[r2SCAN meta-GGA] O vacancy near the nitrided SiO2/4H-SiC interface (polar faces), 0.4 Å into the amorphous SiO2 from interface 1, the Si face, (0001), of 4H-SiC against nitrided SiO2, total charge +1, reaction: Si-H-Si → Si-Si + H on a nearby anion (remark: one path at one site in one model; not checked against measurements): forward barrier = 1.80 eV, reverse barrier = 1.17 eV, reaction energy (final less initial state) = 0.63 eV
[HSE06 hybrid DFT] near-interface V_O at the cation-terminated In0.5Ga0.5As(001)/Al2O3 interface, 1.0 Å into the amorphous Al2O3 from interface 1, the upper cation-terminated (001) face of In0.5Ga0.5As against Al2O3, total charge 0, reaction: the O vacancy + H2 → 2 H on its cations (remark: one path at one site in one model; not checked against measurements): forward barrier = 0.38 eV, reverse barrier = 1.70 eV, reaction energy (final less initial state) = -1.32 eV
[HISS] near-interface Ge dangling bond backed by three Ge, GeO2 on Ge(001), 1.5 Å into the Ge from interface 2, total charge 0, reaction: Ge-H + H′2 → Ge-H′ + HH′ (remark: one path at one site in one model; more than one step, with one saddle converged; not checked against measurements): forward barrier = 2.20 eV, reverse barrier = 2.20 eV
[HSE06 hybrid DFT] a regular Ga-O bond near the interface of Al2O3 on Al0.25Ga0.75N(0001), 0.1 Å into the amorphous Al2O3 from interface 1, the Ga face, (0001), of Al0.25Ga0.75N against Al2O3, total charge 0, reaction: Ga-O + H2 → Ga-H + H-O (remark: one path at one site in one model; not checked against measurements): forward barrier = 0.87 eV, reverse barrier = 0.47 eV, reaction energy (final less initial state) = 0.40 eV